Simulation summary

At the DFT (PBEsol) level, AlPO4 (I-4) (-1% biaxial strain in the (001) plane) shows a computed smallest direct gap of 5.795 eV.

At the RPBE level, tetragonal TiPbO3 (+1.5% axial strain in the [001] direction) shows a computed smallest direct gap of 2.539 eV.

According to PBE0@PBE, h-MgO (P63/mmc, #194) (under 12 GPa pressure) has a computed smallest direct gap of 6.163 eV. When MgO (rock-salt, Fm-3m) at ambient pressure is measured, the band gap is 7.8 eV (approximate).

According to hybrid DFT (HSE06), WZ AlAs (+0.75% axial strain in the [1-100] direction) has a computed smallest direct gap of 2.485 eV. As measured, unstrained AlAs (F-43m) has a smallest direct gap of 3.1 eV (300 K, at Gamma).

At the DFT (LDA) level, alpha-LiH2N (I-4, #82) shows a computed smallest direct gap of 3.331 eV.

At the DFT (LDA) level, brookite TiO2 (Pbca) (-1.5% biaxial strain in the (001) plane) shows a computed smallest direct gap of 2.208 eV. Measurements on unstrained TiO2 (brookite, Pbca) find a band gap of 3.23 eV.

At the optB88-vdW level, Ge3C5 (Cm, #8) (under 3 GPa pressure) shows a computed smallest direct gap of 0.177 eV.

At the HSE06@PBE level, ordered CdTe0.75Se0.25 (P-43m, #215) ((111) plane strained biaxially by +3%, remaining dimensions unchanged) shows a computed smallest direct gap of 1.151 eV.

According to HSE06@PBE, Au3CsO2 (P-3m1, #164) (-0.75% isotropic strain within the (10-10) plane) has a computed smallest direct gap of 2.904 eV.

According to GLLB-SC, Sn2Ge2SeTe3 (Cm) (-0.75% uniaxial strain along [001]) has a computed smallest direct gap of 0.721 eV.

According to PBEsol0, Zn5S2Se2Te (I-4m2, #119) (uniaxial ε_[001] = +3%, ε_⊥ = 0) has a computed smallest direct gap of 2.542 eV.

At the DFT (PBEsol) level, PbHgBaSe3 (P-6, #174) shows a computed smallest direct gap of 1.047 eV.